First-principles data

Ga1 Ho1(0 1 0) surface (space group Cmcm, orthorhombic) by DFT (r2SCAN) → electron work function 3.0 eV
Te1 Ti5(0 0 1) surface (space group C2/m, monoclinic) by DFT (r2SCAN) → electron work function 3.7 eV
Fe2CoAl4 (space group I4/mmm), (112) surface by DFT (r2SCAN) → electron work function 4.5 eV
Bi1 Hg1 O3(112̄6) surface (space group R3̄c, rhombohedral) by DFT (r2SCAN) → electron work function 5.1 eV
Fe1 Hg12 Mg3 S16(0 0 1) surface (space group I4̄3m, cubic) by r²SCAN+rVV10 → electron work function 4.0 eV
Al1 Mg3 Sm4(112̄0) surface (space group R3̄m, rhombohedral) by DFT (r2SCAN) → electron work function 3.4 eV
Nb₆Ni₇ μ phase(011̄2) surface by DFT (r2SCAN) → electron work function 4.2 eV
ytterbium dodecaboride(3 3 1) surface (space group Fm3̄m, cubic) by r²SCAN+rVV10 → electron work function 4.1 eV; vs measured: YbB12 (phase not stated): work function = 4.2 eV (compact sample, effective value at 1900 K, thermionic emission)
C2 Ta2 Zr1(0 0 1) surface (space group Immm, orthorhombic) by r²SCAN+rVV10 → electron work function 2.7 eV
Hf2 In1 Pd2(3 1 0) surface (space group P4/mbm, tetragonal) by DFT (r2SCAN) → electron work function 4.2 eV
Co4 Mn3 Si1(112̄0) surface (space group R3̄m, rhombohedral) by DFT (r2SCAN) → electron work function 4.5 eV
MgNi2Sb (space group Fm-3m), (110) surface, no spin by DFT-PBEsol → electron work function 4.1 eV